Computed values

According to r²SCAN, the silver palladium selenide AgPd3Se6 [P2_1/m, #11] has a Se–Se nearest-neighbor distance of 2.40 angstrom, a first-neighbor distance r(Pd–Se) of 2.44 angstrom and a first-neighbor distance r(Ag–Se) of 2.63 angstrom.

According to r2SCAN+U, the sodium iron platinum oxide Na4FePtO6 [C2, #5] has a first-neighbor distance r(Pt–O) of 2.02 angstrom, a first-neighbor distance r(Fe–O) of 2.04 angstrom and a first-neighbor distance r(Na–O) of 2.25 angstrom.

At the r²SCAN level, ScRh2Ge2 [I4/mmm] shows a first-neighbor distance r(Rh–Ge) of 2.42 angstrom and a first-neighbor distance r(Sc–Ge) of 3.10 angstrom.

According to r2SCAN+rVV10, ClGeSb [P2/m, #10] has a first-neighbor distance r(Ge–Cl) of 2.21 angstrom and a first-neighbor distance r(Ge–Sb) of 2.67 angstrom.

According to r²SCAN, the hafnium zirconium bismuth phosphide HfZr3Bi2P2 [P3m1, #156] has a first-neighbor distance r(Hf–P) of 2.58 angstrom, a first-neighbor distance r(Zr–P) of 2.60 angstrom, a first-neighbor distance r(Hf–Bi) of 3.01 angstrom and a first-neighbor distance r(Zr–Bi) of 3.03 angstrom.

According to r²SCAN, the titanium palladium antimonide Ti3Pd4Sb4 [Pm, #6] has a first-neighbor distance r(Pd–Sb) of 2.59 angstrom and a first-neighbor distance r(Ti–Sb) of 2.73 angstrom.

According to r2SCAN+rVV10, the La-Pd-Bi compound LaPd3Bi3 [P6_3/m, #176] has a first-neighbor distance r(Pd–Bi) of 2.73 angstrom and a first-neighbor distance r(La–Pd) of 3.21 angstrom.

At the r²SCAN level, the Mg-Pd-Au compound Mg4Pd7Au [P-1, #2] shows a first-neighbor distance r(Mg–Pd) of 2.68 angstrom and a first-neighbor distance r(Mg–Au) of 2.73 angstrom.

According to r2SCAN+rVV10, the thallium barium cerium chloride Tl2BaCeCl8 [Pmmm, #47] has a first-neighbor distance r(Ce–Cl) of 2.72 angstrom, a first-neighbor distance r(Ba–Cl) of 3.08 angstrom and a first-neighbor distance r(Tl–Cl) of 3.08 angstrom.

At the r²SCAN level, the Zr-Ni-Ru-Zn compound ZrNiRuZn [Pmmm, #47] shows a first-neighbor distance r(Ni–Zn) of 2.65 angstrom and a first-neighbor distance r(Zr–Ru) of 2.65 angstrom.

According to r²SCAN, the gold indium germanide Au14InGe [Amm2, #38] has an Au–Au nearest-neighbor distance of 2.91 angstrom, a first-neighbor distance r(Au–Ge) of 2.91 angstrom and a first-neighbor distance r(Au–In) of 2.91 angstrom.

At the r²SCAN level, Ti3PdZn4 [Pmmn] shows a Zn–Zn nearest-neighbor distance of 2.55 angstrom, a first-neighbor distance r(Pd–Zn) of 2.58 angstrom, a first-neighbor distance r(Ti–Pd) of 2.69 angstrom and a first-neighbor distance r(Ti–Zn) of 2.69 angstrom.